DFT results

r2SCAN+rVV10 predicts that triclinic C20H12Cd3N14S6 (P-1) has a mean Bader charge (Cd) of 1.27 e, a mean Bader charge (C) of 0.54 e, a mean Bader charge (N) of -1.22 e, a mean Bader charge (H) of 0.13 e and a mean Bader charge (S) of 0.17 e. DFT (r2SCAN) gives tetragonal CaPd4Si2 (P42/mnm) a mean Bader charge (Ca) of 1.42 e, a mean Bader charge (Pd) of -0.58 e and a mean Bader charge (Si) of 0.46 e. DFT (r2SCAN) gives cubic Cu9S8 (Fm-3m) a mean Bader charge (Cu) of 0.62 e and a mean Bader charge (S) of -0.69 e. DFT (r2SCAN) predicts that orthorhombic Pd3Ge2 (Cmcm) has a mean Bader charge (Pd) of -0.28 e and a mean Bader charge (Ge) of 0.42 e. DFT (r2SCAN) gives YCo2Al8 (Pbam) a mean Bader charge (Y) of 1.51 e, a mean Bader charge (Co) of -4.56 e and a mean Bader charge (Al) of 0.95 e. DFT (r2SCAN) predicts that tetragonal Sc6NiRu (I4/mmm) has a mean Bader charge (Sc) of 0.79 e, a mean Bader charge (Ni) of -1.85 e and a mean Bader charge (Ru) of -2.62 e. DFT (r2SCAN) predicts that KTiS2 (R3m) has a mean Bader charge (K) of 0.79 e, a mean Bader charge (Ti) of 1.74 e and a mean Bader charge (S) of -1.26 e. r2SCAN+U predicts that monoclinic Sr2Cu(SeO3)2Cl2 (P21/c) has a mean Bader charge (Sr) of 1.68 e, a mean Bader charge (Cu) of 1.26 e, a mean Bader charge (Se) of 2.03 e, a mean Bader charge (Cl) of -0.79 e and a mean Bader charge (O) of -1.19 e. r2SCAN+U gives triclinic FeV5(PO4)6 (P1) a mean Bader charge (Fe) of 2.04 e, a mean Bader charge (V) of 2.06 e, a mean Bader charge (P) of 3.90 e and a mean Bader charge (O) of -1.49 e. r2SCAN+rVV10 gives orthorhombic Cs2NaAlAs2 (Ibam) a mean Bader charge (Cs) of 0.68 e, a mean Bader charge (Na) of 0.79 e, a mean Bader charge (Al) of 1.93 e and a mean Bader charge (As) of -2.05 e. DFT (r2SCAN) gives orthorhombic Sc2PtSb (Amm2) a mean Bader charge (Sc) of 1.63 e, a mean Bader charge (Pt) of -1.92 e and a mean Bader charge (Sb) of -1.33 e. DFT (r2SCAN) predicts that hexagonal ScMgIn (P63/mmc) has a mean Bader charge (Sc) of 1.27 e, a mean Bader charge (Mg) of 1.42 e and a mean Bader charge (In) of -2.69 e.